Calculated properties

Task: estimate the DFT-PBEsol result for Co₄Si₃Ge in #8.
Answer: volume per atom 11.9 A^3/atom